{"compound": "uncovered W(110) vs. NH2/NH-terminated amorphous Si3N4 (4.3 and 4.3 per nm² respectively)", "system": "initial uptake of tricarbonyl(cycloheptatriene)molybdenum after the inhibitor bis(dimethylamino)dimethylsilane (100 Pa; a layer with a one-molecule gap in each cell wherever it stays), precursor pressure of 10 Pa", "method": "transition-state theory on optB88-vdW//r2SCAN+rVV10 (no better than guessing on published processes)", "remark": "r2SCAN+rVV10 missed its lab check on sticking probabilities; first steps on ideal surfaces, not a film's selectivity; one patch of a glass that a learned potential made; the slab has a lower form; this approach missed its lab check on selectivity; uptake on W(110) may be too high", "log10 uptake rate on W(110) minus log10 uptake rate on Si3N4 at 150 °C": 12.3, "log10 uptake rate on W(110) minus log10 uptake rate on Si3N4 at 250 °C": 11.0, "log10 uptake rate on W(110) minus log10 uptake rate on Si3N4 at 350 °C": 10.1}